First-principles data

## Pd$_{5}$SnSe (P4/mmm, No. 123)
DFT (r2SCAN) results
shear modulus: 29.1 GPa
Young's modulus: 81.7 GPa
Poisson ratio: 0.40
density: 10.4 g/cm³
hydrostatic bulk modulus: 141 GPa
universal anisotropy index: 1.2

## Ni$_{3}$CoS$_{4}$ (P$\bar{4}$3m, No. 215)
DFT (r2SCAN) results
plasma frequency: 2.90 eV
rms Fermi velocity: 2.89 ×10⁵ m/s
resistivity times mean free path: 18.3 ×10⁻¹⁶ Ω m²
spin polarisation of current: 44 %

## Nb$_{5}$Ga$_{3}$ (I4/mcm, No. 140)
DFT (r2SCAN) results
resistivity times mean free path along worst axis: 33.3 ×10⁻¹⁶ Ω m²

## Rb3AgS2 (R-3c)
r2SCAN+rVV10 results
mean electron mass: 0.44 electron masses

## Rh$_{3}$Ir$_{2}$Pt (P4/mmm, No. 123)
DFT (r2SCAN) results
resistivity times mean free path along worst axis: 5.82 ×10⁻¹⁶ Ω m²

## La$_{2}$NpO$_{6}$ (C2/m, No. 12)
DFT (r2SCAN) results
sizes of spin moments (with spin-orbit coupling, Np): 0.89 μB
net spin moment (with spin-orbit coupling): 0.95 μB per formula unit

## Mg$_{14}$InSn (P4/mmm, No. 123)
DFT (r2SCAN) results
reflectance (450 nm): 85 %
reflectance (550 nm): 85 %
reflectance (633 nm): 85 %
reflectance (650 nm): 85 %

## Cr8Mn (I4/mmm)
DFT (r2SCAN) results
states at the Fermi level per eV per atom of its element (Cr 3d): 0.30
states at the Fermi level per eV per atom of its element (Mn 3d): 0.47